DFT results

Task: estimate the DFT (r2SCAN) result for a Zn atom (bonded to 3 O; to 4 O without the defect; 2.45 Å from the defect) at an O vacancy (charge 0; the missing O was bonded to 1 In, 1 Ga and 1 Zn; nearest metals Ga at 1.7 Å, In at 1.8 Å, Zn at 2.5 Å, Zn at 3.3 Å and Zn at 3.5 Å) in amorphous phase of In-Ga-Zn-O with 1:3:6 cation stoichiometry (remark: not checked against measurements; a learned potential made the glass; with the core hole its sign may differ).
Answer: initial-state ΔBE(Zn 1s) vs. the Zn mean in the defect-free film 0.97 eV and initial-state Zn 1s core-level shift (CLS) from the same atom's binding energy in the pristine structure 0.88 eV

Task: estimate the DFT (r2SCAN) result for a Zn atom (bonded to 4 O; 3.63 Å from the defect) at interstitial H (charge +1; as a hydroxyl; nearest metals Ga at 2.5 Å, Zn at 2.5 Å, Zn at 2.7 Å, Ga at 2.8 Å and Ga at 3.0 Å) in amorphous InGaZnO4 (remark: not checked against measurements; a learned potential made the glass; includes a lasting rearrangement of the glass; without the cell's charged background, about 0.2 eV higher per unit of positive charge; with the core hole its sign may differ).
Answer: initial-state ΔBE(Zn 1s) vs. the Zn mean in the defect-free film -0.32 eV and initial-state Zn 1s core-level shift (CLS) from the same atom's binding energy in the pristine structure -0.03 eV

Task: estimate the DFT (r2SCAN) result for a Zn atom (bonded to 4 O; 3.24 Å from the defect) at an O vacancy (charge 0; the missing O was bonded to 1 In, 1 Ga and 1 Zn; nearest metals Zn at 1.7 Å, In at 2.0 Å, Ga at 2.6 Å, Zn at 3.2 Å and Ga at 3.6 Å) in amorphous In-Ga-Zn oxide (In:Ga:Zn = 1:3:2) (remark: not checked against measurements; a learned potential made the glass; with the core hole its sign may differ).
Answer: initial-state ΔBE(Zn 1s) vs. the Zn mean in the defect-free film -0.16 eV and initial-state Zn 1s core-level shift (CLS) from the same atom's binding energy in the pristine structure -0.05 eV

Q: What does DFT (r2SCAN) give for a Zn atom (with a share of the trapped electrons; neighbours O at 1.88, 1.92, 1.98 and 2.06 Å; nearest metal In at 2.99 Å; 2.23 Å from the defect) at an O vacancy (charge 0; the missing O was bonded to 3 In and 1 Zn; nearest metals In at 1.7 Å, In at 1.9 Å, Zn at 2.2 Å, In at 2.7 Å and In at 3.5 Å) in amorphous phase of In-Ga-Zn-O with 5:1:3 cation stoichiometry (remark: not checked against measurements; a learned potential made the glass; with the core hole its sign may differ)?
A: The initial-state ΔBE(Zn 1s) vs. the Zn mean in the defect-free film is 0.22 eV and the initial-state Zn 1s core-level shift (CLS) from the same atom's binding energy in the pristine structure is 0.33 eV.

Q: What does DFT (r2SCAN) give for a Zn atom (bonded to 4 O; 2.92 Å from the defect) at interstitial H (charge +1; as a hydroxyl; nearest metals Zn at 2.3 Å, Zn at 2.3 Å, Zn at 2.7 Å, Zn at 2.7 Å and Ga at 2.8 Å) in amorphous phase of In-Ga-Zn-O with 2:1:3 cation stoichiometry (remark: not checked against measurements; a learned potential made the glass; without the cell's charged background, about 0.2 eV higher per unit of positive charge; with the core hole its sign may differ)?
A: The initial-state ΔBE(Zn 1s) vs. the Zn mean in the defect-free film is 0.37 eV and the initial-state Zn 1s core-level shift (CLS) from the same atom's binding energy in the pristine structure is -0.04 eV.

Task: estimate the DFT (r2SCAN) result for a Zn atom (neighbours O at 1.83, 1.92 and 2.06 Å; nearest metal Zn at 2.81 Å) in amorphous gallium-zinc oxide (1:5 Ga:Zn) (no defects, quench #1) (remark: not checked against measurements; a learned potential made the glass).
Answer: initial-state ΔBE(Zn 1s) vs. the Zn mean in the defect-free film 1.02 eV

Task: estimate the DFT (r2SCAN) result for a Zn atom (bonded to 4 O; 3.44 Å from the defect) at an O vacancy (charge +2; the missing O was bonded to 1 In and 2 Ga; nearest metals In at 2.2 Å, Ga at 2.2 Å, Ga at 2.3 Å, In at 3.4 Å and Zn at 3.4 Å) in amorphous phase of In-Ga-Zn-O with 2:3:1 cation stoichiometry (remark: not checked against measurements; a learned potential made the glass; without the cell's charged background, about 0.2 eV higher per unit of positive charge; with the core hole its sign may differ).
Answer: initial-state ΔBE(Zn 1s) vs. the Zn mean in the defect-free film 0.28 eV and initial-state Zn 1s core-level shift (CLS) from the same atom's binding energy in the pristine structure 0.43 eV

Q: What does DFT (r2SCAN) give for a Zn atom (bonded to 4 O; 3.53 Å from the defect) at interstitial H (charge -1; as a hydroxyl; nearest metals Zn at 2.4 Å, Zn at 2.5 Å, In at 2.6 Å, In at 2.8 Å and In at 3.0 Å) in amorphous phase of In-Ga-Zn-O with 2:1:1 cation stoichiometry (remark: not checked against measurements; a learned potential made the glass; metals trap two of the electrons, and in HSE06 such forms are almost never as stable as charge +1; without the cell's charged background, about 0.2 eV higher per unit of positive charge; with the core hole its sign may differ)?
A: The initial-state ΔBE(Zn 1s) vs. the Zn mean in the defect-free film is -0.16 eV and the initial-state Zn 1s core-level shift (CLS) from the same atom's binding energy in the pristine structure is -0.07 eV.

Q: What does DFT (r2SCAN) give for a Zn atom (bonded to 4 O; 3.72 Å from the defect) at interstitial H (charge +1; as a hydroxyl; nearest metals Zn at 2.6 Å, In at 2.6 Å, In at 2.8 Å, Zn at 2.8 Å and Ga at 3.0 Å) in amorphous phase of In-Ga-Zn-O with 1:1:2 cation stoichiometry (remark: not checked against measurements; a learned potential made the glass; without the cell's charged background, about 0.2 eV higher per unit of positive charge; with the core hole its sign may differ)?
A: The initial-state ΔBE(Zn 1s) vs. the Zn mean in the defect-free film is 0.37 eV and the initial-state Zn 1s core-level shift (CLS) from the same atom's binding energy in the pristine structure is 0.12 eV.

Q: What does DFT (r2SCAN) give for a Zn atom (bonded to 4 O; 3.75 Å from the defect) at an O vacancy holding one H (charge -1; as H on metal; the missing O was bonded to 1 In, 1 Ga and 1 Zn; nearest metals In at 1.7 Å, In at 2.0 Å, In at 2.3 Å, Zn at 2.3 Å and Zn at 3.7 Å) in amorphous In-Ga-Zn oxide (In:Ga:Zn = 5:1:6) (remark: not checked against measurements; a learned potential made the glass; the structure isn't a minimum in HSE06; metals trap two of the electrons, and in HSE06 such forms are almost never as stable as charge +1; without the cell's charged background, about 0.2 eV higher per unit of positive charge; with the core hole its sign may differ)?
A: The initial-state ΔBE(Zn 1s) vs. the Zn mean in the defect-free film is 0.05 eV and the initial-state Zn 1s core-level shift (CLS) from the same atom's binding energy in the pristine structure is -0.12 eV.

Q: What does DFT (r2SCAN) give for a Zn atom (neighbours O at 1.79, 1.92 and 1.98 Å; nearest metal Zn at 2.58 Å; 2.53 Å from the defect) at an O vacancy (charge +2; the missing O was bonded to 4 Zn; nearest metals Zn at 2.4 Å, Zn at 2.5 Å, Zn at 2.5 Å, Zn at 2.6 Å and Zn at 2.8 Å) in amorphous indium-zinc oxide (1:3 In:Zn) (remark: not checked against measurements; a learned potential made the glass; without the cell's charged background, about 0.2 eV higher per unit of positive charge; with the core hole its sign may differ)?
A: The initial-state ΔBE(Zn 1s) vs. the Zn mean in the defect-free film is 0.79 eV and the initial-state Zn 1s core-level shift (CLS) from the same atom's binding energy in the pristine structure is 1.16 eV.

Task: estimate the DFT (r2SCAN) result for a Zn atom (bonded to 4 O; 3.57 Å from the defect) at interstitial H (charge +1; as a hydroxyl; nearest metals Zn at 2.3 Å, Zn at 2.5 Å, Zn at 2.5 Å, In at 2.6 Å and Ga at 2.7 Å) in amorphous In-Ga-Zn oxide (In:Ga:Zn = 1:1:4) (remark: not checked against measurements; a learned potential made the glass; without the cell's charged background, about 0.2 eV higher per unit of positive charge; with the core hole its sign may differ).
Answer: initial-state ΔBE(Zn 1s) vs. the Zn mean in the defect-free film -0.04 eV and initial-state Zn 1s core-level shift (CLS) from the same atom's binding energy in the pristine structure 0.04 eV

Q: What does DFT (r2SCAN) give for a Zn atom (bonded to 4 O; 2.76 Å from the defect) (the higher in shift of 2 such) at an O vacancy holding two H (charge +2; as one H on metal and a hydroxyl; the missing O was bonded to 2 In and 2 Zn; nearest metals In at 2.0 Å, Zn at 2.1 Å, In at 2.7 Å, Zn at 3.3 Å and Zn at 3.4 Å) in amorphous indium-zinc oxide (2:1 In:Zn) (remark: not checked against measurements; a learned potential made the glass; without the cell's charged background, about 0.2 eV higher per unit of positive charge; with the core hole its sign may differ)?
A: The initial-state ΔBE(Zn 1s) vs. the Zn mean in the defect-free film is 0.32 eV and the initial-state Zn 1s core-level shift (CLS) from the same atom's binding energy in the pristine structure is 0.12 eV.

Q: What does DFT (r2SCAN) give for a Zn atom (bonded to 4 O; 2.29 Å from the defect) at interstitial H (charge -1; as H on metal; nearest metals In at 1.8 Å, Zn at 2.3 Å, Zn at 2.7 Å, Zn at 2.9 Å and Zn at 3.0 Å) in amorphous indium-zinc oxide (1:1 In:Zn) (remark: not checked against measurements; a learned potential made the glass; usually not the lowest form at this charge; includes a lasting rearrangement of the glass; without the cell's charged background, about 0.2 eV higher per unit of positive charge; with the core hole its sign may differ)?
A: The initial-state ΔBE(Zn 1s) vs. the Zn mean in the defect-free film is -0.11 eV and the initial-state Zn 1s core-level shift (CLS) from the same atom's binding energy in the pristine structure is 0.03 eV.

Q: What does DFT (r2SCAN) give for a Zn atom (bonded to 4 O; 2.67 Å from the defect) at interstitial H (charge -1; as a hydroxyl; nearest metals Ga at 2.4 Å, Zn at 2.4 Å, Zn at 2.7 Å, Zn at 3.1 Å and Zn at 3.2 Å) in amorphous Ga-Zn oxide (Ga:Zn = 1:1) (remark: not checked against measurements; a learned potential made the glass; metals trap two of the electrons, and in HSE06 such forms are almost never as stable as charge +1; includes a lasting rearrangement of the glass; without the cell's charged background, about 0.2 eV higher per unit of positive charge; with the core hole its sign may differ)?
A: The initial-state ΔBE(Zn 1s) vs. the Zn mean in the defect-free film is 0.22 eV and the initial-state Zn 1s core-level shift (CLS) from the same atom's binding energy in the pristine structure is -0.07 eV.

Q: What does DFT (r2SCAN) give for a Zn atom (bonded to 4 O; 3.49 Å from the defect) at an O vacancy holding two H (charge 0; as two H on metals; the missing O was bonded to 1 In, 2 Ga and 1 Zn; nearest metals Ga at 1.8 Å, Ga at 2.1 Å, In at 2.1 Å, Zn at 2.6 Å and Zn at 3.6 Å) in amorphous phase of In-Ga-Zn-O with 1:2:1 cation stoichiometry (remark: not checked against measurements; a learned potential made the glass; with the core hole its sign may differ)?
A: The initial-state ΔBE(Zn 1s) vs. the Zn mean in the defect-free film is 0.37 eV and the initial-state Zn 1s core-level shift (CLS) from the same atom's binding energy in the pristine structure is 0.05 eV.

Q: What does DFT (r2SCAN) give for a Zn atom (bonded to 4 O; 3.97 Å from the defect) at interstitial H (charge -1; as a hydroxyl; nearest metals Zn at 2.4 Å, Zn at 2.5 Å, Zn at 2.5 Å, Zn at 2.5 Å and Zn at 2.6 Å) in amorphous indium-zinc oxide (1:5 In:Zn) (remark: not checked against measurements; a learned potential made the glass; it may ionize in a larger cell; metals trap two of the electrons, and in HSE06 such forms are almost never as stable as charge +1; without the cell's charged background, about 0.2 eV higher per unit of positive charge; with the core hole its sign may differ)?
A: The initial-state ΔBE(Zn 1s) vs. the Zn mean in the defect-free film is 0.21 eV and the initial-state Zn 1s core-level shift (CLS) from the same atom's binding energy in the pristine structure is -0.01 eV.